Computed values

DFT-PBEsol gives AgAlZr (space group I4mm, #107) a formation energy of -0.31 eV per atom.
DFT-r2SCAN predicts that MgSe<sub>3</sub>SiTeTl<sub>2</sub> (space group Cm, #8) has a formation energy of -0.71 eV per atom.
r2SCAN+rVV10 gives Cu2ZnAl2 (space group Pmmn) a formation energy of -0.17 eV per atom.
DFT-r2SCAN predicts that Ti2ZrNi4Si4 (space group Immm) has a formation energy of -0.86 eV per atom.
MACE-MPA-0 (machine-learned potential) gives TaCoCuAl (space group F-43m) a formation energy of -0.26 eV per atom.
DFT-PBEsol predicts that Cd<sub>3</sub>Ge<sub>2</sub>La<sub>8</sub>Mg<sub>3</sub> (space group I4/mmm, #139) has a formation energy of -0.35 eV per atom.
SOGGA predicts that In<sub>4</sub>Rh<sub>5</sub>Zr (space group P4/mmm, #123) (remark: doubtful: it includes the strain energy of another functional's geometry) has a formation energy of -0.53 eV per atom.
r2SCAN+SOC predicts that InPt<sub>5</sub> (space group C2/m, #12) (remark: doubtful: it includes the strain energy of another functional's geometry) has a formation energy of -0.24 eV per atom.
MS-PBEl predicts that AlMgZn (space group P-62m, #189) (remark: doubtful: it includes the strain energy of another functional's geometry) has a formation energy of -0.07 eV per atom.
DFT-HSE06 predicts that Pb<sub>5</sub>SSe<sub>5</sub> (space group C2/m, #12) (remark: doubtful: it includes the strain energy of another functional's geometry) has a formation energy of -0.40 eV per atom.
r2SCAN+rVV10 gives NbReSe<sub>8</sub>Sn<sub>2</sub> (space group Cm, #8) (remark: doubtful: it includes the strain energy of another functional's geometry) a formation energy of -0.32 eV per atom.
DFT-PBEsol gives Ag<sub>2</sub>BeSe<sub>4</sub>Si (space group I-4, #82) a formation energy of -0.37 eV per atom.
PET-MAD-S 1.6 (machine-learned potential) predicts that LaCu2P2 (space group P4/nmm) has a formation energy of -0.82 eV per atom.
vdW-DF-C09 gives Ba<sub>2</sub>LiNaNb<sub>4</sub>O<sub>12</sub> (space group I4/mmm, #139) (remark: doubtful: it includes the strain energy of another functional's geometry) a formation energy of -2.96 eV per atom.
TPSS gives BaPbSrCaTe4 (space group P2/m) a formation energy of -1.44 eV per atom.
DFT-r2SCAN gives Co<sub>16</sub>FeRu<sub>3</sub>Zr<sub>4</sub> (space group P-43m, #215) a formation energy of -0.18 eV per atom.
rVV10 gives Cu2Sb2S5 (space group C2/m) a formation energy of -0.27 eV per atom.
DFT-r2SCAN predicts that GaNi<sub>2</sub>V (space group P4/mmm, #123) has a formation energy of -0.26 eV per atom.
r2SCAN+SOC gives CaNbRu<sub>3</sub>Ta (space group I4/mmm, #139) a formation energy of -0.29 eV per atom.
MS-PBEl gives GaIn<sub>6</sub>Mg<sub>2</sub> (space group Immm, #71) (remark: doubtful: it includes the strain energy of another functional's geometry) a formation energy of -0.05 eV per atom.
SOGGA gives Mo<sub>3</sub>Re<sub>2</sub>S<sub>7</sub>Te<sub>3</sub> (space group Cm, #8) (remark: doubtful: it includes the strain energy of another functional's geometry) a formation energy of -0.56 eV per atom.
MACE-MPA-0 (machine-learned potential) gives CsRhSe<sub>2</sub> (space group R3m, #160) a formation energy of -0.65 eV per atom.
DFT-r2SCAN predicts that NiPt<sub>3</sub>W (space group C2/c, #15) has a formation energy of -0.24 eV per atom.
SCAN predicts that a two-dimensional structure of AuGaTe<sub>2</sub> (space group Ibam, #72) (1 layer) (remark: doubtful: it includes the strain energy of another functional's geometry) has a formation energy of -0.20 eV per atom.